cobalt disilicide in Fm-3m, titanium impurity atoms dissolved, chemical potentials bounded by the elemental phases or spontaneous vacancy formation, competing compounds not considered by PBEsol on r2SCAN geometries (remark: the same calculation in r2SCAN missed its lab check; this route is in doubt) → Q (V_Co mechanism, equilibrium, Co-rich, from the most stable site) 7.05 eV, equilibrium activation energy for diffusion by the Co vacancy mechanism, relative to its most stable site (Si-rich limit) 3.58 eV